DFT results

Formula; System; Functional; Remark; Isotropic hyperfine parameter a for zirconium-91 [MHz]
monoclinic ZrO2; (F_O–Nb_Zr) defect complex, charge +1, spin 1/2, on the O site with 3 Zr at a mean 2.09 Å, about C1 symmetry, nucleus: Zr with 7 O at 2.05 to 2.31 Å, 3.5 Å from the atom with the most spin; DFT-HSE06; "hardly checked against measurements for such a metal; the isotropic part is numerically unsure by about 3 MHz; the isotropic part lacks core polarization"; -4.90